DFT results

PBE0-D3(BJ) on r2SCAN+rVV10 geometries gives the reaction Si-OH + H2 → Si-H + H2O of one molecule with one Si-OH bond in amorphous SiO2 with one OH group to six Si (modelled as Si36O75H6) (at one 1.62 Å bond picked for a low transition state, with the attacked Si bonded to 4 O, and the leaving O to 1 H and 1 Si at an angle of 118° to the bond) (remark: not checked against measurements; the glass is a bond-switching model) an initial-state energy (molecule next to the bond) referenced to the free gas and the bare glass of 0.00 eV.

r2SCAN+rVV10 predicts that polar orthorhombic ZrO₂ (space group 29) with cation-site La at 12.5% and compensating O vacancies on 3.12% of the O sublattice (stress-free, Zr₂₈La₄O₆₂ SQS supercell, one configuration) (remark: not checked against measurements; the polar phase is strongly distorted) has a K_VRH of 193 GPa and a G_VRH of 82 GPa.

HSE06 on r2SCAN geometries gives an O atom (bonded to 2 In and 1 Ga; 3.41 Å from the defect) at an O vacancy holding one H (charge -1; as H on metal; the missing O was bonded to 1 In and 2 Ga; nearest metals In at 1.5 Å, Ga at 1.7 Å, Ga at 2.7 Å, Ga at 3.5 Å and In at 3.7 Å) in amorphous oxide of In and Ga in the atomic ratio 1:1 (remark: such values missed their lab check; a learned potential made the glass; metals trap two of the electrons, and in HSE06 such forms are almost never as stable as charge +1) a C_Q(¹⁷O) of 5.67 MHz.

transition-state theory on optB88-vdW//r2SCAN+rVV10 gives the reaction MeSH → CH3S* + H* (MeSH = methanethiol) on clean (0001) surface of ruthenium (in-plane cell area 1.01 nm², pressure of the gas 10 Pa) (remark: r2SCAN+rVV10 missed its lab check on sticking probabilities; with estimated vibrations) a log10 of the rate constant from the adsorbed state in s⁻¹ at 250 °C of 10.8.

PBEsol gives polar orthorhombic (Pca21) ZrO2 with Ce on 25% of the cation sites (stress-free, one quasi-random Zr24Ce8O64 cell, uniform polarization reversal through the tetragonal structure) (remark: not checked against measurements; the polar phase is strongly distorted) a switching barrier Eb of 1.2 meV per formula unit, an E_reversed − E_initial (dopants fixed in place) of -3.3 meV per formula unit and a switched charge density along c divided by two (Ps) of 34.2 μC cm⁻².

ωB97M-V/C-PCM//B3LYP-D4 with no outer waters and a literature proton hydration energy gives the acid dissociation [Ru(HO₂)(H₂O)₅]²⁺ ⇌ [Ru(HO₂)(OH)(H₂O)₄]⁺ + H⁺ in water (ligand, in any protonation state: peroxide) (remark: the same calculation in ωB97M-V/SMD missed its lab check) a −log Ka at 25 °C of -3.9.

scalar-relativistic PBE0 predicts that the chromium–technetium neutral-atom pair in isolation (b = 0 trajectory on the lowest electronic state found, as a function of relative translational energy) (remark: not checked against measurements) has a distance of closest approach at 1000 eV of 0.592 angstrom and a distance of closest approach at 3000 eV of 0.4103 angstrom.

rev-vdW-DF2 gives SiBr₃* on TiSi₂(131) (C54 phase, Si/Ti termination, cell with a < b < c) (remark: some starts fell apart, so it may be short-lived) a smallest bond length between Br of the adsorbate and Ti of the surface of 2.53 angstrom, a smallest bond length between Si of the adsorbate and Ti of the surface of 2.54 angstrom, a nearest-neighbour distance from adsorbate Si to surface Si of 2.83 angstrom and a largest Br-Si bond length inside the adsorbate of 2.62 angstrom.

r2SCAN on r2SCAN+rVV10 geometries gives the reaction Si-C + NH3 → Si-NH2 + H-C of one molecule with one Si-C bond in non-crystalline SiCN hydrogenated to 21 at.% H (cell formula Si₄₆N₃₂C₂₆H₂₈) (for the bond with the lowest-energy transition state found) (remark: barely checked against measurements; the glass is a bond-switching model; this glass's gap and easiest reactions may be those of defects; probably about 0.2 eV too low, to judge by coupled cluster on molecules) a reaction barrier measured from the molecule's most stable state beside the bond of 0.62 eV.

LDA gives rutile TiO₂ with 1 Ti replaced by Hf in a supercell of 8 formula units ((110) film at +2% biaxial strain, space group Cm, the ideal rutile cell's axes a ≤ b) (remark: the same calculation in r2SCAN+rVV10 missed its lab check; functionals disagree on whether it's polar; for one orientation of the dopants; the cell is polar, so this may be a frozen ferroelectric's response; its symmetry isn't settled; r2SCAN+rVV10 missed a lab check of how strain shifts anatase's soft mode; undoped rutile TiO2 comes out much too soft) a soft-mode frequency (E ∥ a) of 18 cm-1, a soft phonon frequency for polarization along b of 18 cm-1, a soft TO mode frequency for E ∥ c of 18 cm-1, a relative weight of the soft mode in the phonon part of the permittivity (E ∥ a) of 0.72, a soft-mode fraction of the ionic dielectric constant along b of 0.72 and a soft-mode fraction of the ionic dielectric tensor component ε_ion,cc of 0.92.

rev-vdW-DF2 predicts that an ordered monolayer of the amine C12H27N (R-NH2 → RNH2*, R = dodecyl) on pristine anatase TiO₂(101) (surface density 3.45 molecules per nm², 2 in each cell) (remark: not checked against measurements) has a monolayer formation energy per molecule from the uncoated substrate and the vapor (negative values favorable) of -2.09 eV and an area-normalized reaction energy with respect to the uncoated substrate and the vapor (negative values favorable) of -7.2 eV/nm².

r2SCAN gives Si at the Σ13 (431)[1̄11] STGB in bcc Mo (area per solute atom of 1.01 nm²) (remark: not checked against measurements) a surface segregation energy from a substitutional site in bulk Mo, solute at its most stable site on either fracture surface (negative if bound) of -1.54 eV.

rev-vdW-DF2 predicts that the reaction C2H5* → C2H4* + H* on Sc/Si-terminated ScSi(010) (axes c < a < b) has a length of the breaking C-H bond in the transition state of 1.75 angstrom, a modulus of the imaginary harmonic frequency of the transition structure on a rigid slab of 377 cm-1, a net Bader charge of the adsorbate at the transition state of -0.67 e and a ZPVE correction to the forward barrier height of -0.13 eV.

r2SCAN gives the 17 O atoms (those within 4 Å of the defect) at an O vacancy holding one H (charge -1; as H on metal; the missing O was bonded to 2 In and 1 Zn; nearest metals Zn at 1.7 Å, In at 1.7 Å, In at 2.3 Å, Zn at 3.2 Å and In at 3.3 Å) in amorphous InGaZnO₄ with a low mass density of 5.53 g cm⁻³ (remark: not checked against measurements; a learned potential made the glass; metals trap two of the electrons, and in HSE06 such forms are almost never as stable as charge +1; without the cell's charged background, about 0.2 eV higher per unit of positive charge) a site-averaged initial-state O 1s CLBE shift relative to the same sites without the defect of -0.19 eV.

harmonic transition-state theory on RPBE//rev-vdW-DF2 predicts that Cl elimination from adsorbed cyclo[C(CH₂CH₃)(SiCl₂)CHCHCHCH] to adsorbed cyclo[C(CH₂CH₃)(SiCl)CHCHCHCH] plus adsorbed Cl on the Si-terminated CoSi₂(111) surface has a lg(k_fwd/s⁻¹) at 200 °C of 12.7, a lg(k_fwd/s⁻¹) at 300 °C of 12.9, a lg(k_fwd/s⁻¹) at 400 °C of 13.0 and a base-10 logarithm of the per-site reverse rate constant in s⁻¹ at 300 °C and unit coverages of 11.2.

HSE06 predicts that tetragonal ZrO₂ in P42/nmc with Y at 6.25% and Ti at 3.12% of the cation sites and O vacancies at 1.56% of the O sites for charge neutrality (stress-free, Zr₂₉Y₂TiO₆₃ SQS supercell, one configuration) (remark: not checked against measurements) has an average high-frequency dielectric constant ε∞ of 4.69.